F at the Σ5 (210)[001] symmetric tilt grain boundary in fcc Cu, 1.17 solute atoms per nm² by PBEsol (remark: the same calculation in r2SCAN missed its lab check) => ΔE_seg of the lowest-energy segregation site vs. the most stable bulk Cu site (negative = favourable) -1.06 eV